DFT results

Calculations on CoNiSi [No. 216] (on the lattice of PtNiSi) with GGA-PBEsol yield a density of states within about 0.2 eV of the Fermi level of 1.752 states/eV per atom, a mean Fermi velocity of 1.780 10⁵ m/s, a spin polarisation near the Fermi level of -68.86 % and a largest spin moment on one atom of 1.443 μB.
Calculations on PdGeO₂ [No. 166] (-1.2% biaxial strain in the (0001) plane) with GGA-PBEsol yield a density of states within about 0.2 eV of the Fermi level of 0.651 states/eV per atom, a mean Fermi velocity of 2.341 10⁵ m/s, an energy relative to the unstrained cell of 2.267 meV/atom and a mean in-plane stress, positive in tension of -2.260 GPa.
With DFT-LDA, we obtain for D019 V₃Sn [No. 194] (at 4 GPa) a density of states within about 0.2 eV of the Fermi level of 1.308 states/eV per atom.
Calculations on IrFeCoSi [No. 216] with revPBE yield a density of states within about 0.2 eV of the Fermi level of 1.039 states/eV per atom, a mean Fermi velocity of 2.479 10⁵ m/s, a spin polarisation near the Fermi level of -61.34 % and a largest spin moment on one atom of 2.812 μB.